Compound  System  Theory  Remark  Principal ¹⁷O hyperfine value (smallest in size) [MHz]  Principal ¹⁷O hyperfine value (middle in size) [MHz]  Principal ¹⁷O hyperfine value (largest in size) [MHz]  Core-polarization part of the isotropic ¹⁷O hyperfine coupling [MHz]
low quartz (SiO₂)  C_O–B_Si, charge 0, spin 1/2, about C1 symmetry, nucleus: O with 1 C at 1.38 Å and 1 Si at 1.63 Å, 1.38 Å from the atom with the most spin  HSE  -  5.13  6.00  -58.9  16.4
baddeleyite-type HfO₂  S_O, charge +3, spin 1/2, on the O site with 3 Hf at a mean 2.08 Å, about C1 symmetry, nucleus: O with 1 S at 1.98 Å and 3 Hf at 2.12 to 2.20 Å, 1.98 Å from the atom with the most spin  HSE  this charge is never the stable one  -14.7  -16.1  -87.5  19.3